Computed values

Task: estimate the DD-RSH-CAM result for a substitutional Ge impurity at the P site (Ge_P) in InP (remark: a charge may not be stable; this method missed its lab check).
Answer: highest stable charge state 1 e

Q: What does r2SCAN+rVV10 with HSE06 band edges give for a F interstitial defect (F_i) in 3R-MoS2 (remark: a lower state may be missing)?
A: The highest stable charge state is 1 e and the q_min (lowest stable charge state) is -1 e.

Task: estimate the DD-RSH-CAM result for a substitutional Si impurity at the O site (Si_O) in triclinic ordered Hf0.5Zr0.5O2 (No. 2) (ordered alloy, Wyckoff position 2i with 1 Hf, 2 Zr and 1 O neighbors at an average distance of 2.20 Å).
Answer: highest stable charge state 6 e and q_min (lowest stable charge state) -2 e

Task: estimate the DFT-HSE06 result for a substitutional Sn impurity at the S site (Sn_S) in cubic CdS (No. 216) (remark: a further charge may be stable).
Answer: highest stable charge state 4 e and q_min (lowest stable charge state) -1 e